Calculated properties

ωB97M-V with measured sublimation enthalpies predicts that the reaction 1/2 [NiCl2]2(g) + 2/3 SiH3CH3(g) → Ni(s) + 2/3 SiCl3CH3(g) + H2(g) (remark: this method missed its lab check) has an enthalpy of reaction at 298 K of -2.36 eV.

ωB97M(2) with measured sublimation enthalpies and rev-vdW-DF2's formation energy of the solid predicts that Ti5Si3 deposition via 5 TiI4(g) + 32 SiHCl3(g) → Ti5Si3(s) + 9 SiCl4(g) + 20 SiCl3I(g) + 16 H2(g) (remark: the same calculation in ωB97M-V missed its lab check) has an enthalpy of reaction at 298 K of 3.03 eV.

ωB97M(2) with measured sublimation enthalpies predicts that the reaction CuI(g) → Cu(s) + 1/2 I2(g) (remark: the same calculation in ωB97M-V missed its lab check) has an enthalpy of reaction at 298 K of -1.34 eV.

CCSD(T) with measured sublimation enthalpies gives the reaction Ir(CH2CHCH2)(CO)3(g) + 7/2 H2(g) → Ir(s) + 3 CO(g) + 3 CH4(g) an enthalpy of reaction at 298 K of -1.79 eV.

ωB97M-V with measured sublimation enthalpies and rev-vdW-DF2's formation energy of the solid predicts that the gas-to-solid reaction forming one MoSi2(s) from Mo(C6H6)2(g) and 8 SiHCl3(g), with 2 C6H6(g), 6 SiCl4(g) and 4 H2(g) as by-products (remark: this method missed its lab check) has an enthalpy of reaction at 298 K of -3.58 eV.

CCSD(T) with measured sublimation enthalpies predicts that the reaction RuCp2(g) + 8/3 HCHO(g) → Ru(s) + 5 C2H2(g) + 8/3 CO(g) + 8/3 H2(g) has an enthalpy of reaction at 298 K of 9.55 eV.

CCSD(T) with measured sublimation enthalpies predicts that the reaction Rh(MeCp)(chd)(g) + 5/4 chd(g) → Rh(s) + 13/4 C6H6(g) + 11/4 H2(g) (chd: 1,3-cyclohexadiene) has an enthalpy of reaction at 298 K of -0.57 eV.

ωB97M(2) with measured sublimation enthalpies predicts that the reaction 2 MoOCl4(g) + 3 SiH4(g) → Mo(s) + MoO2Cl2(g) + 3 SiCl2(g) + 6 H2(g) (remark: the same calculation in ωB97M-V missed its lab check) has an enthalpy of reaction at 298 K of -0.70 eV.

CCSD(T) with measured sublimation enthalpies gives the reaction WCl6(g) + 3 H2O(g) → W(s) + 3/2 O2(g) + 6 HCl(g) an enthalpy of reaction at 298 K of 7.39 eV.

ωB97M-V with measured sublimation enthalpies and rev-vdW-DF2's formation energy of the solid gives the reaction 1/2 [ScCl3]2(g) + 4 SiH3N(CH3)2(g) → ScSi(s) + 4 CH3NCH2(g) + 3 SiH3Cl(g) + 7/2 H2(g) (remark: this method missed its lab check) an enthalpy of reaction at 298 K of 6.62 eV.